{"formula": "Rb2TbGaSi4O12", "sg": "C2/c", "xc": "r2SCAN meta-GGA", "electron density-of-states effective mass [m₀]": 0.53, "conduction-band effective DOS at 300 K [cm⁻³]": 9.7e+18, "splitting between the lowest and second-lowest conduction bands [eV]": 0.71, "effective mass (holes) [m₀]": 14, "density of states effective mass of holes [m₀]": 10, "effective density of states at the valence band edge at 300 K [cm⁻³]": 8.1e+20}
{"formula": "CrSiF6·4H2O", "sg": "P2_1/c", "xc": "r2SCAN+U+rVV10", "electron density-of-states effective mass [m₀]": 20, "conduction-band effective DOS at 300 K [cm⁻³]": 2.3e+21, "E(next same-spin CB) − E(lowest CB) [eV]": 0.00, "energy distance to the bottom of the conduction band of opposite spin [eV]": 0.44, "density of states effective mass of holes [m₀]": 18, "effective density of states at the valence band edge at 300 K [cm⁻³]": 1.9e+21}
{"formula": "RaMg2OsH8", "sg": "P42/mmc", "xc": "r2SCAN meta-GGA", "electron density-of-states effective mass [m₀]": 0.73, "conduction-band effective DOS at 300 K [cm⁻³]": 1.6e+19, "splitting between the lowest and second-lowest conduction bands [eV]": 0.32, "effective mass (holes) [m₀]": 3.3, "density of states effective mass of holes [m₀]": 6.4, "effective density of states at the valence band edge at 300 K [cm⁻³]": 4.1e+20}
{"formula": "CsRb3Se2", "sg": "Pmc2_1", "xc": "r2SCAN+rVV10", "electron density-of-states effective mass [m₀]": 0.29, "conduction-band effective DOS at 300 K [cm⁻³]": 3.9e+18, "splitting between the lowest and second-lowest conduction bands [eV]": 0.93, "effective mass (holes) [m₀]": 2.8, "density of states effective mass of holes [m₀]": 2.9, "effective density of states at the valence band edge at 300 K [cm⁻³]": 1.2e+20}
{"formula": "K2GaAs2", "sg": "P2_1/c", "xc": "r2SCAN+rVV10", "electron density-of-states effective mass [m₀]": 1.9, "conduction-band effective DOS at 300 K [cm⁻³]": 6.7e+19, "splitting between the lowest and second-lowest conduction bands [eV]": 0.00, "effective mass (holes) [m₀]": 2.1, "density of states effective mass of holes [m₀]": 2.6, "effective density of states at the valence band edge at 300 K [cm⁻³]": 1.1e+20}
{"formula": "Y5As2O10Cl", "sg": "C2/m", "xc": "r2SCAN meta-GGA", "electron density-of-states effective mass [m₀]": 1.7, "conduction-band effective DOS at 300 K [cm⁻³]": 5.6e+19, "splitting between the lowest and second-lowest conduction bands [eV]": 0.29, "effective mass (holes) [m₀]": 5.0, "density of states effective mass of holes [m₀]": 10, "effective density of states at the valence band edge at 300 K [cm⁻³]": 8.4e+20}
{"formula": "Rb2SrSn2S4", "sg": "C2/m", "xc": "r2SCAN+rVV10", "electron density-of-states effective mass [m₀]": 0.88, "conduction-band effective DOS at 300 K [cm⁻³]": 2.1e+19, "splitting between the lowest and second-lowest conduction bands [eV]": 0.82, "effective mass (holes) [m₀]": 0.67, "density of states effective mass of holes [m₀]": 3.3, "effective density of states at the valence band edge at 300 K [cm⁻³]": 1.5e+20}
{"formula": "CsSrMnBr5", "sg": "C2/c", "xc": "r2SCAN+U+rVV10", "electron density-of-states effective mass [m₀]": 0.24, "conduction-band effective DOS at 300 K [cm⁻³]": 3e+18, "E(next same-spin CB) − E(lowest CB) [eV]": 1.16, "energy distance to the bottom of the conduction band of opposite spin [eV]": 0.32, "effective mass (holes) [m₀]": 2.3, "density of states effective mass of holes [m₀]": 1.4}
{"formula": "Zn2Mn(PO4)2", "sg": "P2_1/c", "xc": "r2SCAN+U", "electron density-of-states effective mass [m₀]": 0.47, "conduction-band effective DOS at 300 K [cm⁻³]": 8.1e+18, "E(next same-spin CB) − E(lowest CB) [eV]": 1.83, "effective mass (holes) [m₀]": 29, "density of states effective mass of holes [m₀]": 17, "effective density of states at the valence band edge at 300 K [cm⁻³]": 1.7e+21}
{"formula": "CdSn2F6·6H2O", "sg": "P-1", "xc": "r2SCAN+rVV10", "electron density-of-states effective mass [m₀]": 1.0, "conduction-band effective DOS at 300 K [cm⁻³]": 2.7e+19, "splitting between the lowest and second-lowest conduction bands [eV]": 0.95, "effective mass (holes) [m₀]": 5.5, "density of states effective mass of holes [m₀]": 7.1, "effective density of states at the valence band edge at 300 K [cm⁻³]": 4.7e+20}
{"formula": "CaRh3O6", "sg": "P2_1/m", "xc": "r2SCAN meta-GGA", "electron density-of-states effective mass [m₀]": 10, "conduction-band effective DOS at 300 K [cm⁻³]": 8.4e+20, "E(next same-spin CB) − E(lowest CB) [eV]": 0.74, "effective mass (holes) [m₀]": 17, "density of states effective mass of holes [m₀]": 11, "effective density of states at the valence band edge at 300 K [cm⁻³]": 9.4e+20}
{"formula": "Cs4MnS4", "sg": "P4_2/nmc", "xc": "r2SCAN+rVV10", "electron density-of-states effective mass [m₀]": 4.5, "conduction-band effective DOS at 300 K [cm⁻³]": 2.4e+20, "E(next same-spin CB) − E(lowest CB) [eV]": 0.00, "energy distance to the bottom of the conduction band of opposite spin [eV]": 1.43, "effective mass (holes) [m₀]": 2.0, "density of states effective mass of holes [m₀]": 2.4}
{"formula": "Ba2SmInTe5", "sg": "Cmc2_1", "xc": "r2SCAN+rVV10", "electron density-of-states effective mass [m₀]": 0.30, "conduction-band effective DOS at 300 K [cm⁻³]": 4.1e+18, "splitting between the lowest and second-lowest conduction bands [eV]": 0.34, "effective mass (holes) [m₀]": 0.76, "density of states effective mass of holes [m₀]": 0.97, "effective density of states at the valence band edge at 300 K [cm⁻³]": 2.4e+19}
{"formula": "tellurium dioxide (TeO2)", "sg": "Ima2", "xc": "r2SCAN meta-GGA", "electron density-of-states effective mass [m₀]": 2.4, "conduction-band effective DOS at 300 K [cm⁻³]": 9.4e+19, "splitting between the lowest and second-lowest conduction bands [eV]": 0.00, "effective mass (holes) [m₀]": 2.2, "density of states effective mass of holes [m₀]": 7.4, "effective density of states at the valence band edge at 300 K [cm⁻³]": 5e+20}
{"formula": "C14H14CdN2O5", "sg": "P-1", "xc": "r2SCAN+rVV10", "electron density-of-states effective mass [m₀]": 7.3, "conduction-band effective DOS at 300 K [cm⁻³]": 4.9e+20, "splitting between the lowest and second-lowest conduction bands [eV]": 0.01, "effective mass (holes) [m₀]": 9.6, "density of states effective mass of holes [m₀]": 9.9, "effective density of states at the valence band edge at 300 K [cm⁻³]": 7.9e+20}
{"formula": "C10H18CuN6S2", "sg": "P-1", "xc": "r2SCAN+rVV10", "electron density-of-states effective mass [m₀]": 10, "conduction-band effective DOS at 300 K [cm⁻³]": 8.1e+20, "E(next same-spin CB) − E(lowest CB) [eV]": 0.00, "energy distance to the bottom of the conduction band of opposite spin [eV]": 0.31, "effective mass (holes) [m₀]": 33, "density of states effective mass of holes [m₀]": 11}
{"formula": "RbAg2SbS4", "sg": "P3_221", "xc": "r2SCAN+rVV10", "electron density-of-states effective mass [m₀]": 0.23, "conduction-band effective DOS at 300 K [cm⁻³]": 2.7e+18, "splitting between the lowest and second-lowest conduction bands [eV]": 0.65, "effective mass (holes) [m₀]": 0.61, "density of states effective mass of holes [m₀]": 0.57, "effective density of states at the valence band edge at 300 K [cm⁻³]": 1.1e+19}
{"formula": "C26H34N8NiO6S2", "sg": "P-1", "xc": "r2SCAN+rVV10", "electron density-of-states effective mass [m₀]": 12, "conduction-band effective DOS at 300 K [cm⁻³]": 1.1e+21, "E(next same-spin CB) − E(lowest CB) [eV]": 0.03, "energy distance to the bottom of the conduction band of opposite spin [eV]": 0.01, "density of states effective mass of holes [m₀]": 8.8, "effective density of states at the valence band edge at 300 K [cm⁻³]": 6.5e+20}
{"formula": "BaSn(BO3)2", "sg": "R-3", "xc": "r2SCAN meta-GGA", "electron density-of-states effective mass [m₀]": 0.72, "conduction-band effective DOS at 300 K [cm⁻³]": 1.5e+19, "splitting between the lowest and second-lowest conduction bands [eV]": 2.16, "effective mass (holes) [m₀]": 5.5, "density of states effective mass of holes [m₀]": 13, "effective density of states at the valence band edge at 300 K [cm⁻³]": 1.2e+21}
{"formula": "NaCeCu2F8", "sg": "I422", "xc": "r2SCAN+U", "electron density-of-states effective mass [m₀]": 8.0, "conduction-band effective DOS at 300 K [cm⁻³]": 5.6e+20, "E(next same-spin CB) − E(lowest CB) [eV]": 0.08, "effective mass (holes) [m₀]": 49, "density of states effective mass of holes [m₀]": 21, "effective density of states at the valence band edge at 300 K [cm⁻³]": 2.4e+21}
{"formula": "Na2LiY3Se6", "sg": "C2/m", "xc": "r2SCAN+rVV10", "electron density-of-states effective mass [m₀]": 1.3, "conduction-band effective DOS at 300 K [cm⁻³]": 3.7e+19, "splitting between the lowest and second-lowest conduction bands [eV]": 0.43, "effective mass (holes) [m₀]": 0.94, "density of states effective mass of holes [m₀]": 2.0, "effective density of states at the valence band edge at 300 K [cm⁻³]": 7.2e+19}
{"formula": "Cs4V2S7", "sg": "C2/m", "xc": "r2SCAN+rVV10", "electron density-of-states effective mass [m₀]": 2.8, "conduction-band effective DOS at 300 K [cm⁻³]": 1.2e+20, "splitting between the lowest and second-lowest conduction bands [eV]": 0.00, "effective mass (holes) [m₀]": 0.92, "density of states effective mass of holes [m₀]": 1.4, "effective density of states at the valence band edge at 300 K [cm⁻³]": 4.1e+19}
{"formula": "K2BeGeSe4", "sg": "I-4", "xc": "r2SCAN+rVV10", "electron density-of-states effective mass [m₀]": 4.8, "conduction-band effective DOS at 300 K [cm⁻³]": 2.6e+20, "splitting between the lowest and second-lowest conduction bands [eV]": 1.37, "effective mass (holes) [m₀]": 0.71, "density of states effective mass of holes [m₀]": 0.71, "effective density of states at the valence band edge at 300 K [cm⁻³]": 1.5e+19}
{"formula": "Sr2AgO2Cl", "sg": "R-3m", "xc": "r2SCAN meta-GGA", "electron density-of-states effective mass [m₀]": 0.74, "conduction-band effective DOS at 300 K [cm⁻³]": 1.6e+19, "splitting between the lowest and second-lowest conduction bands [eV]": 1.65, "effective mass (holes) [m₀]": 7.2, "density of states effective mass of holes [m₀]": 27, "effective density of states at the valence band edge at 300 K [cm⁻³]": 3.4e+21}